At the r2SCAN+rVV10 level, a single Al atom adsorbed on Nb(110) shows a distance to the nearest Nb atom (at its lowest site) of 2.62 Å, a height above the clean surface's outermost atom (at its lowest site) of 1.90 Å, a Bader charge (at its lowest site) of 0.04 e and a magnitude of its Hirshfeld spin moment (at its lowest site) of 0.00 μB.